{"compound": "the gas-phase ion-pair formation e⁻ + Zr(GeH3)Cl3 → ZrCl3⁺ + GeH3⁻ + e⁻", "method": "B2GP-PLYP-D3(BJ)//ωB97X-D3(BJ)", "remark": "not checked against measurements", "0 K thermochemical limit for the reaction [eV]": 8.78}